With r²SCAN-L, we obtain for fluorite-type cobalt disilicide in Fm-3m a calculated energy gap of 0.00 eV.